Calculated properties

Ir3Te8 in P2/m by vdW-DF-cx => density ρ 9.52 g/cm³, energy relative to the most stable decomposition products 72 meV per atom, D(EF) 0.60 per eV per atom
LuCu6In4GaO12 in P-31m by r2SCAN meta-GGA => density ρ 6.63 g/cm³, energy relative to the most stable decomposition products 51 meV per atom, atomisation energy per atom 4.63 eV/atom
V2SnC MAX phase by r2SCAN meta-GGA => density ρ 7.14 g/cm³, energy relative to the most stable decomposition products 44 meV per atom, atomisation energy per atom 5.44 eV/atom, D(EF) 0.56 per eV per atom
Sr2HgSbO6 in C2/m by r2SCAN+rVV10 => density ρ 6.94 g/cm³, energy relative to the most stable decomposition products 93 meV per atom, atomisation energy per atom 4.44 eV/atom
Al2WCN2 in P3m1 by DFT (PBEsol) => density ρ 7.35 g/cm³, energy relative to the most stable decomposition products 324 meV per atom, D(EF) 0.20 per eV per atom
Li2Mg2InGa3Al2Te8 in P21 by r2SCAN+rVV10 => density ρ 4.41 g/cm³, atomisation energy per atom 3.22 eV/atom
Nb5GeSb2 in I4/mcm by r2SCAN+rVV10 => density ρ 8.96 g/cm³, energy relative to the most stable decomposition products 38 meV per atom, atomisation energy per atom 5.85 eV/atom, D(EF) 0.56 per eV per atom
Mg4Ti3TaN8 in R-3m by r2SCAN meta-GGA => density ρ 5.57 g/cm³, energy relative to the most stable decomposition products 6 meV per atom, atomisation energy per atom 5.72 eV/atom, D(EF) 0.17 per eV per atom
CsInSi7Te12 in P1 by DFT (PBEsol) => density ρ 3.39 g/cm³, energy relative to the most stable decomposition products 45 meV per atom
CaScHf2Ni2CuSn2Sb2 in R3m by r2SCAN meta-GGA => density ρ 7.83 g/cm³, atomisation energy per atom 4.74 eV/atom, D(EF) 0.094 per eV per atom
GeSb2Te in R3m by r2SCAN meta-GGA => density ρ 5.79 g/cm³, atomisation energy per atom 2.82 eV/atom
Na4Ga3Ti3O12I in P-43n by r2SCAN meta-GGA => density ρ 3.01 g/cm³, atomisation energy per atom 5.20 eV/atom
AlN in Pbam by r2SCAN meta-GGA => density ρ 3.25 g/cm³, energy relative to the most stable decomposition products 10 meV per atom, atomisation energy per atom 5.81 eV/atom; vs measured: AlN (2H, P63mc): density = 3.26 g/cm³; AlN (P63mc): cohesive energy = 5.76 eV per atom (heats of formation)
Li3Hf3Ta2Co5Ge5 in C2 by r2SCAN+rVV10 => density ρ 10.53 g/cm³, energy relative to the most stable decomposition products 34 meV per atom, atomisation energy per atom 5.31 eV/atom
Zn2NiSeO6 in C2/c by r2SCAN+U => density ρ 5.75 g/cm³, energy relative to the most stable decomposition products 35 meV per atom
ScTa2CN2 in R-3m by revTPSS => density ρ 11.44 g/cm³, D(EF) 0.43 per eV per atom
TiNbGe4 in F222 by r2SCAN meta-GGA => density ρ 7.45 g/cm³, energy relative to the most stable decomposition products 37 meV per atom, atomisation energy per atom 4.79 eV/atom, D(EF) 0.34 per eV per atom
Nb7VC8 in Fm-3m by r2SCAN meta-GGA => density ρ 7.50 g/cm³, energy relative to the most stable decomposition products 36 meV per atom, atomisation energy per atom 7.52 eV/atom, D(EF) 0.34 per eV per atom
wolframite-type scandium orthotantalate in P2/c, spin-restricted by r2SCAN+U => density ρ 6.89 g/cm³
Cd2ZnAlSi2As5S in P1 by r2SCAN meta-GGA => density ρ 4.66 g/cm³, energy relative to the most stable decomposition products 26 meV per atom, atomisation energy per atom 3.20 eV/atom
SrLaFeMoO6 in P21 by r2SCAN meta-GGA => density ρ 6.32 g/cm³, energy relative to the most stable decomposition products 36 meV per atom, atomisation energy per atom 6.01 eV/atom, D(EF) 0.19 per eV per atom
MnNi4Be3 in P4/mmm by r2SCAN meta-GGA => density ρ 6.95 g/cm³, energy relative to the most stable decomposition products 5 meV per atom, atomisation energy per atom 4.57 eV/atom, D(EF) 0.26 per eV per atom
Tl2NiAs4Se8 in P-1 by r2SCAN+rVV10 => density ρ 5.89 g/cm³, energy relative to the most stable decomposition products 48 meV per atom, atomisation energy per atom 3.11 eV/atom
Ca4MgAl10C10 in C2/m by r2SCAN meta-GGA => density ρ 3.01 g/cm³, energy relative to the most stable decomposition products 10 meV per atom, atomisation energy per atom 5.20 eV/atom